DFT results

BiAsS3 [Pmn21]
functional: r2SCAN+D3(BJ)-ATM
remark: doubtful: the cell and its end members may not have kept one structure
energy of mixing from As2S3 and Bi2S3 in the Pnma structure: 46.42 meV/atom